Calculated properties

Formula, Symmetry, Case, Theory, Remark, Result
half-Heusler ErAuSn(110), No. 216, film 4.7 angstroms in thickness, PBEsol, -, surface energy σ 1.07 J/m2
ScHfN2, No. 123, "Sn replacing Hf, substitution level 1/8", r²SCAN+SOC, doubtful: it includes the strain energy of another functional's geometry, substitutional energy 6.60 eV
Au6CuInSn8, No. 164, "Al replacing Sn (site 2 of 4), substitution level 1/24", BLYP, doubtful: it includes the strain energy of another functional's geometry, substitutional energy -0.71 eV
Hf6TiMnPd4, No. 107, -, PBEsol, not the ground state, calculated band gap Eg 0.00 eV
Ba4SrB3N6, No. 229, "neutral vacancy on the Ba sublattice, 28-atom supercell, referenced to the pure elements", PBEsol, -, formation enthalpy 0.05 eV
Rb2As2SSe3, No. 1, "Sn replacing As (site 1 of 2), substitution level 1/8", HSE06, -, unit-cell edge length a 6.798 Å; lattice constant b 6.923 Å; c-axis length 7.043 Å; mean distance between the dopant and its 4 nearest neighbours 2.657 Å; volumetric strain based on volume per atom 2.105 %
HfPdNiAl, P-6m2, "neutral Ni-on-Hf antisite (14-fold site), 32-atom cell", LDA, -, D(E) averaged from about 0.4 eV below to about 0.4 eV above EF 0.587 states/eV per atom
CoAl3, No. 194, "neutral vacancy on the Co sublattice, 32-atom host supercell, Al-rich regime", r2SCAN, -, formation enthalpy 1.48 eV
BaPt2In(11-20), No. 194, film 11.6 angstroms in thickness, optB88-vdW, -, work function 2.96 eV
LaCN2F, -, "(110)-oriented film, roughly 13 angstroms thick, using the ordered phase's crystallographic axes, outermost fluorine atoms replaced by hydrogen", HSE06, -, E_vac − E_CBM 1.97 eV
InAuSb2(11-20), No. 156, film 8.6 angstroms in thickness, r2SCAN, -, D(E) averaged from about 0.2 eV below to about 0.2 eV above EF 0.092 states/eV per atom
La4AgZn3, P4/mmm, -, r²SCAN+SOC, -, D(E) averaged from about 0.4 eV below to about 0.4 eV above EF 0.922 states/eV per atom
PdAu2Cu2Zn2, -, "(001) film, about 12 Å thick (on the ordered crystal's own axes)", r2SCAN, -, work function 4.59 eV
MgMn2Cl6, No. 12, "freestanding sheet, 1L nanosheet", rVV10, not the ground state, ΔHf -1.46 eV/atom
ZrAu2Al, No. 225, -, PBEsol, -, average vF 6.964 10⁵ m/s
Mg3CdGe2, No. 224, -, PBEsol, -, volume per atom 21.7 A^3/atom
Mg3MnN3, No. 147, "neutral interstitial H atom, 42-site supercell", PBEsol+U, -, total magnetization of the cell 1 μ_B; maximum spin magnetic moment on a single atom 2.597 μ_B
La5Ag4Cu, No. 123, -, r²SCAN+rVV10, -, volume per atom 26.5 A^3/atom
GeSb2Te4, No. 160, "freestanding sheet, 2 ML", LDA, doubtful, work function 5.26 eV
NiNbO4, C2/m, -, HSE06, doubtful: it includes the strain energy of another functional's geometry, ΔHf -1.89 eV/atom
SrLaGa2, No. 2, "neutral Ga on the La site, 32-atom supercell, referenced to the pure elements", r2SCAN, -, formation enthalpy 1.70 eV
Mo2Cr3Fe, No. 166, "neutral vacancy on the Cr sublattice, 24-atom supercell, referenced to the pure elements", PBEsol, -, formation enthalpy 1.96 eV
Ca3Cu2O5, Immm, "neutral Cu vacancy, 50-atom cell", r2SCAN, -, D(E) averaged from about 0.4 eV below to about 0.4 eV above EF 0.168 states/eV per atom
hexagonal ZrO, -, "Co replacing Zr (3-fold site), substitution level 1/18", PBEsol, -, D(E) averaged from about 0.4 eV below to about 0.4 eV above EF 0.248 states/eV per atom